Calculated properties

- tetragonal Cu6Al19Se32 (No. 111), (001) face: r2SCAN E_vac − EF 5.13 eV